Calculated properties

Within r2SCAN meta-GGA, Ca2LaPd9 (R-3m) is found to have a resistivity × MFP, worst axis of 29.9 ×10⁻¹⁶ Ω m². Within r2SCAN meta-GGA, Pd6PtAg5 (Immm) is found to have a resistivity × MFP, worst axis of 15.9 ×10⁻¹⁶ Ω m². Mg2AuSn (P4/mmm) was studied in r2SCAN meta-GGA, where its resistivity × MFP, worst axis equals 10.9 ×10⁻¹⁶ Ω m². Within r2SCAN meta-GGA, Ti2Co5AlB2 (P4/mbm) is found to have a resistivity × MFP, worst axis of 41.2 ×10⁻¹⁶ Ω m² and a charge-current spin polarization Pj of 63 %. Within r2SCAN meta-GGA, Rh6GeB3 (P21/m) is found to have a resistivity × MFP, worst axis of 29.0 ×10⁻¹⁶ Ω m². Pd3Cd2In (Cmmm) was studied in r2SCAN meta-GGA, where its resistivity × MFP, worst axis equals 10.2 ×10⁻¹⁶ Ω m². MnPd5In4 (P4/mmm) was studied in r2SCAN meta-GGA, where its resistivity × MFP, worst axis equals 13.4 ×10⁻¹⁶ Ω m² and its charge-current spin polarization Pj equals 17 %. Within r2SCAN meta-GGA, Y5AlGe5 (Cmcm) is found to have a resistivity × MFP, worst axis of 32.4 ×10⁻¹⁶ Ω m². Within r2SCAN meta-GGA, La12AgAl3 (P4/mmm) is found to have a resistivity × MFP, worst axis of 19.6 ×10⁻¹⁶ Ω m². Pd7Sn3 (C2/m) was studied in r2SCAN meta-GGA, where its resistivity × MFP, worst axis equals 17.5 ×10⁻¹⁶ Ω m². Within r2SCAN meta-GGA, Ti3ZnC (C2/m) is found to have a resistivity × MFP, worst axis of 32.4 ×10⁻¹⁶ Ω m². Within r2SCAN meta-GGA, Ce3Ni2Si8 (Cmmm) is found to have a resistivity × MFP, worst axis of 45.4 ×10⁻¹⁶ Ω m². Ba2AgBi3 (Pmm2) was studied in r2SCAN+rVV10, where its resistivity × MFP, worst axis equals 59.4 ×10⁻¹⁶ Ω m². Zr2NiPt (P21/m) was studied in r2SCAN meta-GGA, where its resistivity × MFP, worst axis equals 24.0 ×10⁻¹⁶ Ω m². Within r2SCAN meta-GGA, Ta3Ga7 (C2/m) is found to have a resistivity × MFP, worst axis of 27.8 ×10⁻¹⁶ Ω m². Ba3Au2Zn (Pnma) was studied in r2SCAN meta-GGA, where its resistivity × MFP, worst axis equals 59.5 ×10⁻¹⁶ Ω m². Within r2SCAN meta-GGA, Zr4Ta3 (I4/mmm) is found to have a resistivity × MFP, worst axis of 17.1 ×10⁻¹⁶ Ω m². Y3Zn3Al2 (Cmcm) was studied in r2SCAN meta-GGA, where its resistivity × MFP, worst axis equals 26.0 ×10⁻¹⁶ Ω m² and its charge-current spin polarization Pj equals 1 %. BaPd8As4 (I4/m) was studied in r2SCAN meta-GGA, where its resistivity × MFP, worst axis equals 22.9 ×10⁻¹⁶ Ω m². NiPd2Pt2 (I4/mmm) was studied in r2SCAN meta-GGA, where its resistivity × MFP, worst axis equals 10.6 ×10⁻¹⁶ Ω m² and its charge-current spin polarization Pj equals 10 %. Y3Ag5 (P-62m) was studied in r2SCAN meta-GGA, where its resistivity × MFP, worst axis equals 25.8 ×10⁻¹⁶ Ω m². Sr2Y2Sn2S (I4/mmm) was studied in r2SCAN meta-GGA, where its resistivity × MFP, worst axis equals 124 ×10⁻¹⁶ Ω m². MgNi6Sn6 (P6/mmm) was studied in r2SCAN meta-GGA, where its resistivity × MFP, worst axis equals 20.6 ×10⁻¹⁶ Ω m². LaRh5Sb2 (Immm) was studied in r2SCAN meta-GGA, where its resistivity × MFP, worst axis equals 18.5 ×10⁻¹⁶ Ω m².